With r2SCAN, we obtain for an O atom (bonded to 2 Ga and 1 Zn; 3.17 Å from the defect) at interstitial H (charge -1; as H on metal; nearest metals Zn at 1.6 Å, Zn at 1.8 Å, Ga at 2.8 Å, Ga at 3.0 Å and In at 3.1 Å) in amorphous InGaZnO₄ quenched at 3 K/ps (remark: not checked against measurements; a learned potential made the glass; usually not the lowest form at this charge; without the cell's charged background, about 0.2 eV higher per unit of positive charge; with the core hole its sign may differ) an initial-state O 1s binding-energy shift (relative to its element's mean in the defect-free film) of -0.42 eV and an initial-state O 1s binding-energy shift (relative to the same atom without the defect) of -0.03 eV.